Computed values

| crystal | space group | system | functional | remark | ω$_{max}$(Γ) [cm-1] |
|---|---|---|---|---|---|
| tetragonal Al$_{3}$As$_{2}$N | I-4m2 | +1.5% (001) biaxial strain | GGA-PBEsol | without LO-TO splitting | 472 |
| trigonal AlGaN$_{3}$Sc | P3m1 | - | GGA-PBEsol | without LO-TO splitting | 701 |
| monoclinic Mg$_{7}$S$_{2}$Se$_{2}$Te$_{3}$ | C2/m | - | r2SCAN meta-GGA | without LO-TO splitting | 304 |
| orthorhombic Hf$_{2}$In$_{3}$Zr | Cmmm | - | HSE06 hybrid DFT | without LO-TO splitting | 195 |
| RuCu4Al5 | P4/m | - | GGA-PBEsol | without LO-TO splitting | 385 |
| trigonal Al$_{6}$AsP$_{5}$ | P3m1 | at a pressure of 1.5 GPa | r2SCAN meta-GGA | without LO-TO splitting | 492 |
| orthorhombic PbSi$_{7}$ | Cmm2 | - | PET-OMAD-S (machine-learned potential) | without LO-TO splitting | 489 |
| MnPd5 | P-62m | - | HISS | not the ground state; without LO-TO splitting | 209 |
| CaBaTi2O6 | Amm2 | - | GGA-PBEsol | without LO-TO splitting | 788 |
| GaB4N4Sb | Imm2 | - | PET-MAD-S 1.6 (machine-learned potential) | doubtful: it relaxed to a cell whose proportions differ from the given one's by over 8%; without LO-TO splitting | 1050 |
| Pb2Hg2Zn3Te7 | R3m | on the lattice of Cd2Hg2Zn3Te7 | HSE06 hybrid DFT | without LO-TO splitting | 198 |
| trigonal AgSe$_{2}$Zr | P-3m1 | - | GGA-PBEsol | without LO-TO splitting | 229 |
| Fe5Pb | P-3m1 | - | GGA-PBEsol | without LO-TO splitting | 266 |
| rhombohedral HfS$_{6}$Sn$_{2}$ | R-3 | - | rVV10 | without LO-TO splitting | 311 |
| monoclinic O$_{8}$Ta$_{2}$W | Cm | +2.25% (001) biaxial strain | HISS | without LO-TO splitting | 951 |
| hexagonal SSeTi$_{4}$ | P-6m2 | - | PET-MAD-S 1.6 (machine-learned potential) | without LO-TO splitting | 368 |